Computed values

At the DFT-HSE06 level, a Si atom (bonded to 3 Si at 2.33 to 2.34 Å and 1 Ge at 2.39 Å; 2.9 Å from the defect's centre; 7.8 Å into the Si0.75Ge0.25 from the interface) at interstitial H (charge +1; 8.1 Å into the Si0.75Ge0.25 from the interface) in a stack of SiO$_2$/strained-Si$_{0.75}$Ge$_{0.25}$(001) (in-plane lattice constant of Si) (remark: one small model of the interface; the alloy is an ordered stand-in) shows a ground-state IAO charge of Si of 0.02 e.